Simulation summary

Formula  Space group  Functional  Formation enthalpy [eV atom⁻¹]
HfBa4Sb2Se2S  R3m, no. 160  HSE06  -1.72
LaLiAs  P6_3/mmc, no. 194  PBE  -1.05